Calculated properties

| compound | method | R_Ga–C (reacting bond in reactant 1) [Å] | Mayer bond order (MBO) of the reactive Ga–C bond in the first reactant | Hirshfeld stockholder charge of the first reactant's gallium atom [e] | length of the hydrogen–oxygen bond that reacts in the second reactant [Å] | H–O Mayer bond order in the second reactant (reacting bond) |
|---|---|---|---|---|---|---|
| protolytic cleavage of a ligand from Ga(C2H5)3 by CH3C(O)OH yielding Ga(CH3C(O)O)(C2H5)2 and C2H6 in the gas phase | ωB97X-D3(BJ) | 1.98 | 1.01 | 0.50 | 0.97 | 0.95 |